Calculated properties

PBE0-D3(BJ)/SMD//B3LYP-D4 gives the SiF3(SbH2) + H2O reaction yielding SiF3(OH) + SbH3 in water (1 molar in pure water, molecules treated as undissociated, explicit solvent omitted) (remark: checked against only a few measurements) a reaction free energy at 25 °C of -71.0 kJ/mol. r2SCAN predicts that the carbon interstitial in HfN (space group Fm-3m) (most stable site, C takes a site of N and pushes that atom out, C next to 6 Hf and 1 N, host N displaced off the lattice sites, C taken from diamond) (remark: not checked against measurements) has a solution energy E_sol excluding zero-point energy of 3.98 eV. RPBE predicts that an ordered alloy with tellurium at a site fraction x = 1/16 on the tungsten sublattice of W (space group Im-3m) (W15Te cell in Pm-3m, no net charge) has an average lattice parameter a referred to the host unit cell of 3.212 angstrom. RPBE predicts that As-substituted Si site at the coincidence heterointerface of Si-terminated CoSi2(111) with body-centered cubic Ta(110) (area per solute 1.22 nm², surface cell ratio 5:8, relative rotation 24.7°, residual Ta strain 0.5% / -1.5%) (remark: the same calculation in r2SCAN missed its lab check; an idealized interface, with no sites tried inside the Ta; the conductor would break within itself first) has a solute-induced change in the work of separation per solute atom in the Rice-Wang model, solute on the Ta side after fracture (negative = embrittling) of -1.40 eV. ωB97M-V/C-PCM//B3LYP-D4 predicts that the splitting of the silicon model compound SiH(SiH3)F-SiH3 at the Si-Si bond by the OH⁻ anion in water (extra explicit waters: 3, etchant: 1 M, mechanism: associative) (remark: this method missed its lab check) has an activation free energy at 25 °C (largest rise from the reactants or any earlier minimum) of 29.7 kJ/mol and a log10(k_Eyring/s⁻¹) per bond at 25 °C with 1 mol/L etchant of 7.6. ωB97M-V/SMD//B3LYP-D4 with no outer waters gives [Bi(C4H5O6)(H2O)7]2+ in water (square antiprismatic, singlet, ligand bound by 1 carboxyl O, protonated at alcohol O ×2 and carboxyl O; ligand, in any protonation state: L-tartrate) a Bi IAO atomic charge of 1.83 e, a q_IAO(L-tartrate) of -0.63 e, an IAO charge per coordinated H2O (avg.) of 0.11 e and a q_IAO(most positive H) of 0.438 e. HISS predicts that interstitial O near the a-HfO2/a-In2O3 interface (2.9 Å into the amorphous In2O3 from interface 2, bonded to 1 Hf + 2 In at charge +1, bonded to 4 In at charge -2, Fermi level at the VBM of amorphous In2O3, against O2 molecules) (remark: one site in one model; the defect moves or rebonds away from this site; a charge may be bound only by the small cell; not checked against measurements) has an E_f (q = +1) of -1.09 eV. RPBE gives Mn at the Ir(111)/N-terminated wurtzite AlN(000-1) coincidence interface (1 solute per 0.77 nm², 4:3 surface unit cell match, twist angle 30°, AlN strain 1% and 1%) (remark: the same calculation in r2SCAN missed its lab check; an idealized interface, with no sites tried inside the AlN; the fracture surfaces are metastable; includes a transfer of charge that parted faces wouldn't have) a ΔW_sep per solute atom (Rice-Wang), solute on the AlN fracture surface, negative for embrittlement of -0.85 eV. transition-state theory with Eckart tunneling on CCSD(T)//ωB97X-D3(BJ) predicts that the reaction of Si(CH3)4 with CH3SH to form Si(CH3)3(SCH3) and CH4 in the gas phase (remark: the same calculation in ωB97M-V missed its lab check on rates) has a log10 k_HPL at 100 °C (k in cm³/molecule/s) of -46.4, a log10 k_HPL at 200 °C (k in cm³/molecule/s) of -39.6, a log10 k_HPL at 300 °C (k in cm³/molecule/s) of -35.1 and a log10 k_HPL at 400 °C (k in cm³/molecule/s) of -31.9. PBEsol on HSE06 geometries gives a complex of a gallium dopant on an aluminum site and an aluminum monovacancy in 2H-AlN (charge -2, spin 1/2, about Cs symmetry, nucleus: Al with 4 N at 1.86 to 1.90 Å, 1.86 Å from the atom with the most spin, mean of 2 alike) an aluminum-27 nuclear quadrupole coupling eQV_zz/h of 3.64 MHz and a site spin magnetisation (Voronoi-cell integration) of 0.002 electrons. r²SCAN+rVV10 predicts that initially clean Al(100) after adsorption of 0.8 S atoms per nm² (periodic surface cell, 1.27 nm² in area) (remark: from a provisional projection) has an ICOHP_avg,before of retained Al–Al back bonds for surface Al that ends up bonded to 1 added S of -2.06 eV and a mean ICOHP of the intact Al–Al back bonds after modification, for surface Al bonded to 1 added S of -1.69 eV. r2SCAN predicts that a complex of a fluorine dopant on a nitrogen site and a manganese dopant on a gallium site in hexagonal GaN (charge +2, Cs symmetry, atom: the defect's F, with 3 Ga and 1 Mn as neighbours) has a largest wavenumber from the one-atom partial Hessian (rest of the lattice frozen) of 249 cm-1, an Einstein wavenumber along the intermediate principal axis (all other atoms fixed) of 247 cm-1 and an Einstein wavenumber along the softest principal axis (all other atoms fixed) of 241 cm-1.